DFT (PBEsol) gives SnSi4C5 in P3m1 (+0.8% biaxial strain in the (0001) plane) a strain-induced change in total energy of 2.209 meV/atom and a direction-averaged in-plane stress σip (positive for tension) of 3.915 GPa.